First-principles data

Ca2Cu3O4Br2 in I4/mmm by r2SCAN+U → other spins edge below the valence band top 0.29 eV, other spins edge above the conduction band bottom 0.03 eV
CaZrV₂O₇ in C2 by r2SCAN+U → other spins edge below the valence band top 2.40 eV, other spins edge above the conduction band bottom 0.94 eV
CdInPuCl₆ in P-31c by r2SCAN+U → other spins edge below the valence band top 0.29 eV, other spins edge above the conduction band bottom 1.25 eV
UOSeBr in R3m by r2SCAN+rVV10 → other spins edge below the valence band top 0.16 eV, other spins edge above the conduction band bottom 0.55 eV
KCu(CO₃)₂ in R-3 by r2SCAN meta-GGA → other spins edge below the valence band top 0.02 eV, other spins edge above the conduction band bottom 4.56 eV
Mn₅SnO₁₂ in C2/m by r2SCAN+U+rVV10 → other spins edge below the valence band top 0.19 eV, other spins edge above the conduction band bottom 0.88 eV
LaMg₂MnN₄ in Pmn2₁ by r2SCAN meta-GGA → other spins edge below the valence band top 0.99 eV, other spins edge above the conduction band bottom 0.59 eV
Mn₁₅CrO₃₂ in C2/m by r2SCAN+U → other spins edge below the valence band top 0.57 eV, other spins edge above the conduction band bottom 1.08 eV
SrCe3Ti4O12 in Pm by r2SCAN+U → other spins edge below the valence band top 3.48 eV, other spins edge above the conduction band bottom 0.61 eV
V3OF11 in P1 by r2SCAN+U+rVV10 → other spins edge below the valence band top 0.23 eV, other spins edge above the conduction band bottom 0.09 eV
Ca5Pb9MnSi9O33 in P-6 by r2SCAN+U → other spins edge below the valence band top 0.84 eV, other spins edge above the conduction band bottom 0.01 eV
Rb₃CeAc₂Te₆ in C2/m by r2SCAN+rVV10 → other spins edge below the valence band top 0.79 eV, other spins edge above the conduction band bottom 0.27 eV
La3Fe4CmO12 in Pm by r2SCAN+U → other spins edge below the valence band top 0.04 eV, other spins edge above the conduction band bottom 0.01 eV
Rb₂CoPdCl₆ in R-3m by r2SCAN+U → other spins edge below the valence band top 0.43 eV, other spins edge above the conduction band bottom 2.00 eV
Rb₄CuZn₃F₁₂ in I4/mmm by r2SCAN+U → other spins edge below the valence band top 0.27 eV, other spins edge above the conduction band bottom 2.06 eV
CuFe₂Ti₃(PO₄)₆ in P1 by r2SCAN+U → other spins edge below the valence band top 0.28 eV, other spins edge above the conduction band bottom 0.40 eV
Mn3OF5 in P-1 by r2SCAN+U → other spins edge below the valence band top 0.26 eV, other spins edge above the conduction band bottom 2.44 eV
Mn3Fe2Ti(PO4)6 in P1 by r2SCAN+U → other spins edge below the valence band top 0.41 eV, other spins edge above the conduction band bottom 0.78 eV
C₁₄H₂₀MnN₂O₁₄ in P-1 by r2SCAN+U+rVV10 → other spins edge below the valence band top 1.32 eV, other spins edge above the conduction band bottom 0.00 eV
Li2PbPuBr8 in P-1 by r2SCAN+U → other spins edge below the valence band top 0.02 eV, other spins edge above the conduction band bottom 1.29 eV
SrPaF₆ in Fm-3m by r2SCAN meta-GGA → other spins edge below the valence band top 5.66 eV, other spins edge above the conduction band bottom 0.03 eV
RbCr₃Te₅ in C2/m by r2SCAN+rVV10 → other spins edge below the valence band top 0.04 eV, other spins edge above the conduction band bottom 0.07 eV
UCl3F in C2/m by r2SCAN+rVV10 → other spins edge below the valence band top 1.58 eV, other spins edge above the conduction band bottom 0.85 eV
SrEuAl3O7 in Cmm2 by r2SCAN meta-GGA → other spins edge below the valence band top 0.30 eV, other spins edge above the conduction band bottom 3.92 eV